{"compound": "TlLa2RbSe4", "space_group": "P-6m2, no. 187", "method": "GGA-PBEsol", "formation energy [eV per atom]": -1.58}
{"compound": "ordered Ba0.5Ca0.5Pb2", "space_group": "Pnma, no. 62", "system": "(010)-plane biaxial strain: +3%", "method": "GGA-PBEsol", "volume [Å³ per atom]": 33.6}